* In4GaSb5 (Imm2, #44), (100)-oriented surface, 6.8 Å film: WC ionization energy 4.5 eV
* Al2Cu (P-3m1, #164), (10-10)-oriented surface, 4.9 Å film: DFT (PBEsol) mean nearest-neighbour (NN) spacing 2.433 Å, geometric slab thickness excluding atomic radii 3.590 Å, minimum interatomic distance 2.425 Å
* PtCuAl2 (P4/mmm, #123), neutral copper-on-platinum antisite defect (CuPt), 32-atom cell, from the pure elements: PET-OMAD-S (machine-learned potential) E_f 1.5 eV
* CoNiAl2 (Pmma, #51), (100)-oriented surface, 8.1 Å film: DFT (PBE) work function 4.8 eV
* Mg3ZnO4 (P4/mmm, #123), fluorine incorporated on the oxygen sublattice (FO) (site 3 of 3), under +1.6% of biaxial strain in the (001) plane, 1 in 16: DFT (PBE) unit cell dimension a 4.341 Å, c-axis length 4.304 Å, average of the 6 shortest interatomic distances from the doping site 2.264 Å, change in average atomic volume 1.873 %
* Sb2SeTe2, 2D form: HSEsol E_vac − E_CBM 4.3 eV
* SiGe (Pnma, #62), (100)-oriented surface, 16.3 Å film, hydrogen-capped: DFT (r2SCAN) ionization energy 4.5 eV
* D022 CrNi3: MEAM (force field) (remark: not the ground state) volume per atom 11 Å^3/atom
* Al5InAs2P4 (P1): DFT (PBE) reciprocal of the direction-averaged inverse hole effective mass 0.293 mₑ
* Hf3Ge2 (P4/mbm, #127): DFT (PBEsol) unit cell dimension a 7.081 Å, c-axis length 3.653 Å, ρ_calc 12.34 g/cc, mean nearest-neighbour (NN) spacing 2.680 Å, minimum interatomic distance 2.609 Å [measured: a = 7.06, c = 3.72 Å (U3Si2 type)]
* orthorhombic NiGe, (100)-oriented surface, 10.5 Å film: DFT (PBEsol) density of electronic states g(E) within roughly 0.2 eV on either side of the Fermi level 0.428 states/eV per atom
* NbWO4 (I-4m2): DFT (PBE) enthalpy of formation -2.2 eV atom⁻¹
* In2GaAl2As5 (R3m, #160), (11-20)-oriented surface, 4.1 Å film: DFT (PBEsol) E_vac − E_CBM 3.7 eV
* Fe2CoNiB2 (Fmm2, #42), (110)-oriented surface, 5.4 Å film: DFT (PBE) magnetic moment 1.0 μB per atom
* ZrTaSi4 (F222, #22), (110)-oriented surface, 4.3 Å film: DFT (PBEsol) work function 3.9 eV
* β-Ga2Se3, neutral selenium vacancy defect (VSe) (site 3 of 3), 30-atom cell: DFT (PBEsol) mean outward relaxation of the nearest neighbours around the defect -0.113 Å, max. displacement of host atoms 0.697 Å
* Mg2Zn3S5 (Cm, #8), neutral magnesium-on-zinc antisite defect (MgZn) (site 3 of 3), 30-atom cell: HSE06@PBE calculated largest gap near EF 3.662 eV, calculated ε(lowest unoccupied) − ε(highest occupied) 3.662 eV
* CdMgCl4 (C2/m, #12), 2D form, 3 layers: PBE+D3(BJ) calculated energy gap 4.0 eV
* Ta2WCN2 (Amm2, #38), (010)-oriented surface, 18.4 Å film: DFT (PBEsol) (remark: doubtful: it includes the strain energy of another functional's geometry) γ_surf 3.5 J m-2
* InAlO3 (R32, #155), neutral oxygen vacancy defect (VO) (4-fold site), 40-atom cell: DFT (PBE) mean outward relaxation of the nearest neighbours around the defect -0.091 Å, max. displacement of host atoms 0.369 Å
* TiVSi4 (F222, #22): DFT (PBEsol) enthalpy of formation -0.6 eV atom⁻¹
* In2SeS (P63mc, #186), 2D form, 3 layers: PBE+D3(BJ) mean nearest-neighbour (NN) spacing 2.595 Å, height difference Δz between the highest and lowest atoms 21.73 Å, average layer-to-layer distance 8.229 Å
* ScGa2AlN4 (P3m1, #156), neutral gallium vacancy defect (VGa) (site 1 of 2), 32-atom cell, from the pure elements: SevenNet-0+D3(BJ) (machine-learned potential) E_f 7.2 eV
* WMoO6 (P4cc, #103), neutral oxygen vacancy defect (VO) (next to 1 W), 32-atom cell, from the pure elements: DFT (PBE) E_f 2.6 eV
* TaMo2N3 (R32): DFT (r2SCAN) volume per atom 10 Å^3/atom
* WGe2 (I4/mmm): DFT (PBE) density of electronic states g(E) within roughly 0.4 eV on either side of the Fermi level 0.286 states/eV per atom
* matlockite-type SrFBr, (100)-oriented surface, 6.3 Å film: rVV10 (remark: doubtful: it includes the strain energy of another functional's geometry) γ_surf 0.7 J m-2
* tetragonal PdF2, (001)-oriented surface, 6.9 Å film: DFT (PBE) work function 5.5 eV
* Si5Ge3 (P1, #1), neutral silicon vacancy defect (VSi) (site 2 of 5), 32-atom cell, Ge-rich: SCAN (remark: doubtful: it includes the strain energy of another functional's geometry) E_f 3.4 eV
* L12 Cu3Au (Pm-3m, #221), (111)-oriented surface, 6.4 Å film: optB86b-vdW (remark: doubtful: it includes the strain energy of another functional's geometry) γ_surf 1.5 J m-2
* Ga2NP (P3m1, #156), neutral phosphorus-on-nitrogen antisite defect (PN), under -4.5% of biaxial strain in the (0001) plane, 36-atom cell: DFT (PBE) mean outward relaxation of the nearest neighbours around the defect 0.274 Å, max. displacement of host atoms 0.363 Å
* TiPtSi (F-43m, #216), (110)-oriented surface, 4.2 Å film: PET-OMAD-S (machine-learned potential) γ_surf 2.1 J m-2